DFT results

Calculations on the gas-phase reaction Ba(iPrCp)2 → Ba(iPrCp) + iPrCp with CCSD(T)//PBE0-D3(BJ) (remark: not checked against measurements) yield a BDE at 298 K of 370.1 kJ/mol. With LAK on r2SCAN geometries, we obtain for a Zn atom (bonded to 4 O; to 3 O without the defect; 2.63 Å from the defect) at interstitial H (charge -1; as a hydroxyl; nearest metals Zn at 2.5 Å, Zn at 2.6 Å, Zn at 2.7 Å, Ga at 2.8 Å and Ga at 2.8 Å) in non-crystalline In–Ga–Zn oxide with [In]:[Ga]:[Zn] = 1:3:6 (remark: such values missed their lab check; a learned potential made the glass; metals trap two of the electrons, and in HSE06 such forms are almost never as stable as charge +1) a ⁶⁷Zn quadrupole coupling constant (C_Q) of 28.5 MHz. With r2SCAN + Boltzmann transport, we obtain for Ni2SrGe [P63/mmc, hexagonal] (remark: this method missed its lab check) an electrical resistivity due to phonon scattering at 673 K, current along a of 18.9 uOhm cm, a ρph along the c axis at 673 K of 283 uOhm cm and a phonon-limited electrical resistivity at 673 K, averaged over directions of 27.5 uOhm cm. Calculations on tetragonal (P42/nmc) HfO2 with Gd on 6.25% of the cation sites, Ce on 3.12% of the cation sites and compensating vacancies on 1.56% of the O sites (stress-free, one quasi-random Hf29Gd2CeO63 cell) with LDA (remark: the same calculation in r2SCAN+rVV10 missed its lab check; the cell is held, and may deform if free; linear only in small fields) yield a direction-averaged clamped-strain static permittivity of 38.1, a lowest principal static dielectric constant at constant strain of 23.0, a median principal value of the static relative permittivity tensor, constant strain of 38.4 and a greatest principal value of the static relative permittivity tensor at zero strain change of 52.9. With RPBE-D3//r2SCAN+rVV10, we obtain for RuO4 on 1 ML CH3-capped Si(111) (one CH3 atop each top Si) (coverage 0.87 per nm², reacted: split into RuOH (with H from the surface, on C) and 3 × O (on Si), 3 Ru-O bonds opened) (remark: not checked against measurements; other products may be lower) a reactive adsorption energy relative to the gas-phase molecule (negative = exothermic) of -2.60 eV. Calculations on tungsten carbide (WC) [P-6m2, hexagonal] with PBEsol on rescaled r2SCAN geometries (remark: not checked against measurements) yield a bulk Sharvin conductance per unit area in the [11-20] direction at 300 K of 0.303 ×10¹⁵ S/m². With r2SCAN+rVV10, we obtain for a surface Mo atom (bonded to 10 Mo, and to B of the adsorbate; level with the adsorbate-free surface's top heavy atom) beside the adsorbed product of the step BCl3 → BCl2* + Cl* on pristine Mo(110) (surface coverage 0.89 nm⁻²) (remark: the product may have lower forms) a minimum Mo–Mo bond length of 2.62 Å, a maximum bond distance r_max(Mo–Mo) of 3.23 Å and a d(Mo–B_ads) of 2.20 Å. Calculations on the gas-phase reaction SiCl3(hmds) → SiCl3 + hmds (hmds: bis(trimethylsilyl)amido) with a collision-limit estimate on PBE0-D3(BJ) (remark: not checked against measurements) yield an upper bound on log10(k∞/s⁻¹) at 200 °C of -28.4, an upper bound on log10(k∞/s⁻¹) at 300 °C of -19.7 and an upper bound on log10(k∞/s⁻¹) at 400 °C of -13.6. Calculations on the reaction CpH* → (Cp)* + H* on Si-terminated CoSi2(111) with RPBE//rev-vdW-DF2 yield an apparent activation energy relative to the gas-phase reactant of 0.86 eV. Calculations on off-center substitutional Cl at the Al site in monoclinic Cu-Al compound CuAl [#12] (the 4i Al site whose nearest neighbor is Cu at 2.43 Å, cell with β = 125°) with r2SCAN + defect scattering theory (remark: not checked against measurements) yield a Tr(Δρ0)/(3c) (c → 0) of 23.7 μΩ cm per at.%, a dρ_0,a/dc (c → 0) of 29.3 μΩ cm per at.%, a dρ_0,b/dc (c → 0) of 18.7 μΩ cm per at.% and an out-of-plane (c-axis) residual resistivity per at.%, dilute limit of 22.1 μΩ cm per at.%. With r2SCAN+rVV10, we obtain for a C atom (bonded to 3 H and C; one of 2 alike) of intact adsorbed acetone on clean NiAl(110) surface (surface coverage 1.08 nm⁻²) a shortest C–H bond length of 1.09 Å, a maximum C–H bond length of 1.10 Å, a d(C–C) of 1.51 Å and a Δz above the uppermost heavy atom of the adsorbate-free surface of 2.7 Å. Calculations on the reaction Ru(PhEt)(Et-chd) → Ru(PhEt)* + Et-chd* (Ru(PhEt)(Et-chd) = (1-ethyl-1,4-cyclohexadiene)(ethylbenzene)ruthenium) on bare TiN(100) (1.16 nm² cell) with RPBE//r2SCAN+rVV10 (remark: not checked against measurements; other bonds change too) yield an E(adsorbed products) − E(separated reactants) of 0.05 eV. Calculations on gaseous Ru(NMe2)2⁻ (quartet, anion of: bis(dimethylamido)ruthenium) with ωB97X-D3(BJ) (remark: a ground state's spin is unsure) yield a center–ligand internuclear distance R(Ru–N) of 2.013 Å and a N–Ru–N angle of 180 °. Calculations on layered hexagonal AlN co-doped with 25 cat% Mg and 25 cat% Si, held flat (relaxed lattice parameters and positions (zero stress), one Al24Mg12Si12N48 SQS, no configurational averaging) with r2SCAN+rVV10 (remark: not checked against measurements) yield an energy difference from the wurtzite phase, E − E_wurtzite of 268.1 meV per formula unit. With transition-state theory on HSE06-D3(BJ)//r2SCAN+rVV10 with a ωB97M-V cluster correction, we obtain for the reaction Si2H6(g) → SiH3* + SiH3* (dissociative adsorption) at the two atoms of one dimer (bare Ge and bare Ge) on (001)-(2×1) surface of Si0.5Ge0.5 strained to silicon (−2.0%), hydrogen-terminated away from the reaction site (surface supercell of 2.36 nm²) (remark: r2SCAN+rVV10 missed its lab check on barriers; one random arrangement of the alloy) a log10 of the rate constant in s⁻¹ from the adsorbed state at 800 °C of 9.6 and a log10 of the rate constant in s⁻¹ from the adsorbed state at 1000 °C of 9.9. Calculations on the reaction Ru(cymene)(tmm)* → Ru(cyclo[C(CH(CH3)2)CHCHC(CH2)CHCH])(tmm)* + H* on Ru(0001) precovered with 10.1 H per nm² (1.59 nm² cell, cymene: p-cymene, tmm: trimethylenemethane) with harmonic transition-state theory on RPBE//rev-vdW-DF2 (remark: the search may have missed a lower arrangement of the layer; any barrier to entering the layer is left out; may be too fast, as any rise to the separated fragments isn't counted) yield a log10 of the reactive sticking probability at 300 °C, assuming no blocking by the layer of -20.1. Calculations on an O atom (in CHO2; bonded to C; accepting an H bond from O) of reacted HCOOH (split into CHO2 (on Al) and H (on O)) on clean α-Al2O3(0001) surface (surface coverage 0.73 nm⁻²) with PBEsol ΔSCF on r2SCAN+rVV10 geometries (remark: not checked against measurements; other products may be lower) yield an O 1s BE shift (reference: O attached to C in HCOOH vapor) of -2.01 eV. With PBE0-D3(BJ)/SMD//B3LYP-D4, we obtain for hydrolysis of Si(OSiH3)F2–OSiH3 (a cluster mimicking SiO2) at the Si–O bond promoted by H3PO4(aq) (3 additional explicit H₂O, etchant at 1 mol L⁻¹, associative reaction path) (remark: this method missed its lab check; in ωB97M-V/SMD it lies below a neighboring minimum, so is no barrier from that side) a relative free energy of the second transition structure (H transfer) at 25 °C, with the sum of the isolated reactants set to zero of 41.9 kJ/mol, a Gibbs free energy of TS3 (H transfer) relative to the separated reactants at 25 °C of 42.8 kJ/mol and a TS4 Gibbs energy ΔG referenced to the separate reactants at 25 °C (Si–O bond rupture) of 55.8 kJ/mol. With ωB97M-V//ωB97X-D3(BJ), we obtain for the gas-phase dissociation Ge(dmamp)⁺ → Ge⁺ + dmamp (dmamp: 1-dimethylamino-2-methyl-2-propoxo) (remark: not checked against measurements) a dissociation energy at 0 K of 6.77 eV. Calculations on Hf0.5Zr0.5O2 with the monoclinic P21/c crystal structure (epitaxially strained to the (111) plane of the polar phase at +2% biaxial strain, in its own lowest-energy orientation, single Hf16Zr16O64 SQS) with HSE06 on r2SCAN+rVV10 geometries (remark: not checked against measurements) yield a computed band gap Eg of 5.66 eV. Calculations on Pca2₁ ZrO2 with 6.25% Ce on the cation sites (uniform switching with polar-spacer interchange, (111) film, ε_biax = -2%, one quasirandom Zr30Ce2O64 cell) with HSE06 on r2SCAN+rVV10 geometries (remark: not checked against measurements) yield a polarisation switching barrier of 18.4 meV per formula unit. With ωB97M-V with measured sublimation enthalpies, we obtain for the reaction Rh(hfac)(CO)2(g) + 4 O3(g) + 1/2 H2(g) → Rh(s) + CF3CHO(g) + CF2O(g) + 2 CO2(g) + 2 CO(g) + 4 O2(g) + HF(g) (hfac: hexafluoroacetylacetonate) (remark: this method missed its lab check) a reaction enthalpy at 298 K of -15.89 eV. With ωB97M-V//ωB97X-D3(BJ), we obtain for the reaction IrOF⁺(g) → IrO(g) + F⁺(g) (remark: not checked against measurements; a ground state's spin is unsure) a dissociation energy at 0 K of 11.99 eV. Calculations on a silicon dangling bond with two O back-bonds and one Si back-bond near the SiO2/Si(001) interface (model no. 2) (0.9 Å into the amorphous SiO2 from interface 1, total charge 0, reaction: Si-H → bare Si + H on a nearby anion) with RPBE (remark: one path at one site in one model; a route with other bond changes is lower; the same calculation in HSE06 missed its lab check) yield an Ea,fwd of 3.27 eV and a reverse activation energy of 0.94 eV.